Computed values

compound & symmetry & case & theory & result \\
\hline
monoclinic Ga$_{4}$PAsSb$_{2}$ & Pm & +2.4% uniaxial strain along [100] & GGA-PBE & first-shell P bond distance (max.) 2.479 Å; ⟨ε$_{⊥}$⟩ -0.681 % \\
FeNiBP & Pm & at 6 GPa & GGA-PBEsol & first-shell P bond distance (max.) 2.327 Å; (V − V$_{0}$)/V$_{0}$ -2.347 % \\
orthorhombic AlGaPt$_{10}$P$_{2}$ & Pmmm & - & GGA-PBEsol & first-shell P bond distance (max.) 2.427 Å \\
TaWMo$_{2}$P$_{4}$ & Amm2 & - & r²SCAN & first-shell P bond distance (max.) 2.505 Å \\
orthorhombic phosphorus & Cmce & +1.6% biaxial strain in the (010) plane & PBE+D3(BJ) & first-shell P bond distance (max.) 2.251 Å; out-of-plane strain ε$_{⊥}$ for the (010) orientation -0.103 % \\
CdP4 & P21/c & +1.5% uniaxial strain along [001] & GGA-PBEsol & first-shell P bond distance (max.) 2.279 Å; ⟨ε$_{⊥}$⟩ -0.433 % \\
sarcopside-type Ni$_{3}$P$_{2}$O$_{8}$ & P2$_{1}$/c & at 3 GPa & GGA-PBEsol & first-shell P bond distance (max.) 1.606 Å; (V − V$_{0}$)/V$_{0}$ -2.533 % \\
monoclinic B$_{8}$N$_{7}$P & Pm & +0.8% uniaxial strain along [010] & GGA-PBEsol & first-shell P bond distance (max.) 1.844 Å; ⟨ε$_{⊥}$⟩ -0.098 % \\
In7P4As3 & Cm & +2.4% biaxial strain in the (001) plane & GGA-PBEsol & first-shell P bond distance (max.) 2.598 Å; out-of-plane strain ε$_{⊥}$ for the (001) orientation -1.529 % \\
Ga5P2As2Sb & Cm & -1% biaxial strain in the (001) plane & GGA-PBEsol & first-shell P bond distance (max.) 2.384 Å; out-of-plane strain ε$_{⊥}$ for the (001) orientation 0.734 % \\
monoclinic Al$_{6}$AsP$_{2}$Sb$_{3}$ & Cm & -0.8% uniaxial strain along [001] & GGA-PBE & first-shell P bond distance (max.) 2.482 Å; ⟨ε$_{⊥}$⟩ 0.197 % \\
ZrRuP & Pnma & - & r²SCAN & first-shell P bond distance (max.) 2.764 Å \\